DFT results

r2SCAN+rVV10 with HSE06 band edges run on lanthanum copper tin selenide (La3CuSnSe7) (space group No. 173), Sn monovacancy, defect formation energy minimized over growth conditions (remark: further charges may be stable) finished: formation energy E_f of the defect with charge 0 for a Fermi level at the top of the valence band = 2.41 eV, formation energy E_f of the defect with charge -1 for a Fermi level at the top of the valence band = 3.82 eV, formation energy E_f of the defect with charge -2 for a Fermi level at the top of the valence band = 4.61 eV, formation energy E_f of the defect with charge -4 for a Fermi level at the top of the valence band = 7.26 eV